[PBE] rhombohedral O8 Si1 Sn3 (space group R-3), -3% equibiaxial strain in (10-10) (remark: doubtful): energy relative to the unstrained cell = 27.16 meV/atom
[r2SCAN] Ge9SnSi2 (space group Cm), +4.5% uniaxial strain along [010]: energy relative to the unstrained cell = 17.72 meV/atom, uniaxial stress, positive in tension = 5.462 GPa
[PET-OMAD-S (machine-learned potential)] Zn2SSe (space group P3m1), +1.2% biaxial strain in the (0001) plane: energy relative to the unstrained cell = 2.519 meV/atom, mean in-plane stress, positive in tension = 1.597 GPa
[r2SCAN] pyrochlore AgTaO3 (space group Fd-3m), +2.4% biaxial strain in the (110) plane (remark: doubtful): energy relative to the unstrained cell = 13.19 meV/atom
[GFN1-xTB (tight binding)] CuPt-ordered Ga2PAs (space group R3m), -1% equibiaxial strain in (0001): energy relative to the unstrained cell = 2.122 meV/atom, mean in-plane stress, positive in tension = -1.470 GPa
[PET-OMAD-S (machine-learned potential)] AlN (space group F-43m), -2% biaxial strain in the (111) plane: energy relative to the unstrained cell = 12.47 meV/atom, mean in-plane stress, positive in tension = -9.891 GPa
[GFN1-xTB (tight binding)] trigonal Al1 Ga1 In6 N8 (space group P3m1), biaxially strained by +3% in the (0001) plane, cell otherwise fixed: energy relative to the unstrained cell = 15.92 meV/atom, mean in-plane stress, positive in tension = 4.986 GPa
[PBE] cubic Pt1 Si1 Ti1 (space group F-43m), uniaxially strained by +1% along [001], zero transverse strain: energy relative to the unstrained cell = 1.051 meV/atom, uniaxial stress, positive in tension = 2.200 GPa
[CHGNet 0.3.0 (machine-learned potential)] tetragonal As2 Cd1 (space group I4122), biaxially strained by +3% in the (001) plane, cell otherwise fixed: energy relative to the unstrained cell = 7.345 meV/atom, mean in-plane stress, positive in tension = 1.428 GPa
[SevenNet-0 (machine-learned potential)] orthorhombic Cl4 Cu1 Rb2 (space group Cmce), biaxially strained by +2% in the (001) plane, cell otherwise fixed: energy relative to the unstrained cell = 2.562 meV/atom, mean in-plane stress, positive in tension = 0.652 GPa
[SevenNet-0 (machine-learned potential)] orthorhombic C1 Re2 Si1 Y1 (space group Cmcm), -1% equibiaxial strain in (001): energy relative to the unstrained cell = 2.092 meV/atom, mean in-plane stress, positive in tension = -2.118 GPa
[PBE] In2GaAlP2As2 (space group Pm), +3.6% biaxial strain in the (010) plane, other dimensions held: energy relative to the unstrained cell = 27.53 meV/atom, mean in-plane stress, positive in tension = 4.522 GPa